formula  method  remark  effective work function [eV]
crystalline NbPt/alumina, with 4.5 O/nm² at the interface  r2SCAN meta-GGA  a learned potential made the glass; this method failed its lab check  4.702